DFT results

[r2SCAN meta-GGA] strontium iridium oxide SrIrO₄ (space group C2/c, #15), (001) slab, 10.2 Å thick: E_vac − E_VBM = 5.4 eV
[rSCAN] ordered Sn₀.₅Ge₀.₅Se₀.₅Te₀.₅ (space group Pm, #6), isolated sheet, 1-layer-thick film (remark: doubtful): E_vac − E_VBM = 4.2 eV